Task: estimate the MEAM (force field) result for Fe5Al2 (R-3m) (remark: without LO-TO splitting).
Answer: maximum zone-center phonon frequency (no LO-TO splitting) 350 cm⁻¹

Task: estimate the PBEsol result for Al$_2$AsP (Pca2$_1$) (remark: without LO-TO splitting).
Answer: maximum zone-center phonon frequency (no LO-TO splitting) 412 cm⁻¹

Q: What does PET-OMAD-S (machine-learned potential) give for AlBaPdZn (R3m) (remark: without LO-TO splitting)?
A: The maximum zone-center phonon frequency (no LO-TO splitting) is 282 cm⁻¹.

Task: estimate the PBEsol result for Ga$_4$NP$_2$Sb (P3m1) (remark: without LO-TO splitting).
Answer: maximum zone-center phonon frequency (no LO-TO splitting) 588 cm⁻¹

Q: What does PBEsol give for Sb$_5$Sc$_4$Ti (I4/mmm) (remark: without LO-TO splitting)?
A: The maximum zone-center phonon frequency (no LO-TO splitting) is 237 cm⁻¹.

Task: estimate the PET-OMat-S+D3(BJ) (machine-learned potential) result for ZrMoN2 (P31m) (remark: without LO-TO splitting).
Answer: maximum zone-center phonon frequency (no LO-TO splitting) 669 cm⁻¹

Task: estimate the EAM (force field) result for Co$_2$Ni$_5$Pt$_2$ (C2/m) (remark: without LO-TO splitting).
Answer: maximum zone-center phonon frequency (no LO-TO splitting) 283 cm⁻¹

Q: What does PBEsol give for Sc4RuAg3 (P4/mmm) (remark: without LO-TO splitting)?
A: The maximum zone-center phonon frequency (no LO-TO splitting) is 295 cm⁻¹.

Q: What does PET-MAD-S 1.6+D3(BJ) (machine-learned potential) give for Ir$_2$NbSb$_2$Y (Pmn2$_1$) (remark: without LO-TO splitting)?
A: The maximum zone-center phonon frequency (no LO-TO splitting) is 235 cm⁻¹.

Task: estimate the r²SCAN+D3(BJ) result for Sb2Te5 (C2/m) (remark: without LO-TO splitting).
Answer: maximum zone-center phonon frequency (no LO-TO splitting) 186 cm⁻¹

Task: estimate the PBEsol result for AlInZr$_2$ (Pmmm) (remark: without LO-TO splitting).
Answer: maximum zone-center phonon frequency (no LO-TO splitting) 268 cm⁻¹

Q: What does PBEsol give for HfN$_2$OZr (I4mm) (remark: without LO-TO splitting)?
A: The maximum zone-center phonon frequency (no LO-TO splitting) is 775 cm⁻¹.

Task: estimate the PET-OMat-S (machine-learned potential) result for Au$_3$Ni$_2$PdSn$_6$ (P-3m1) (remark: without LO-TO splitting).
Answer: maximum zone-center phonon frequency (no LO-TO splitting) 221 cm⁻¹

Q: What does PBEsol give for Co$_3$Ni$_2$Pt (P3m1) (remark: without LO-TO splitting)?
A: The maximum zone-center phonon frequency (no LO-TO splitting) is 302 cm⁻¹.

Task: estimate the MACE-MPA-0 (machine-learned potential) result for MgPd$_4$Pt (Cmmm) (remark: without LO-TO splitting).
Answer: maximum zone-center phonon frequency (no LO-TO splitting) 248 cm⁻¹

Q: What does SevenNet-l3i5 (machine-learned potential) give for IrPTe (P2$_1$/c) (remark: without LO-TO splitting)?
A: The maximum zone-center phonon frequency (no LO-TO splitting) is 453 cm⁻¹.